Simulation summary

Rb2Cu(H2P2O7)2·2H2O [P-1], (010) surface, ending in half a plane of O over H | r²SCAN | surface energy: 0.29 J m⁻²